Calculated properties

An O atom (bonded to 2 Ga and 1 Zn; 3.76 Å from the defect) at an O vacancy (charge 0; the missing O was bonded to 1 Ga and 3 Zn; nearest metals Zn at 1.7 Å, Ga at 1.8 Å, Zn at 2.2 Å, Zn at 3.3 Å and Zn at 3.5 Å) in amorphous InGaZnO4 of low density (5.53 g/cm³) was studied in LAK on r2SCAN geometries (remark: such values missed their lab check; a learned potential made the glass), where its ¹⁷O quadrupole coupling constant (C_Q) equals 5.26 MHz.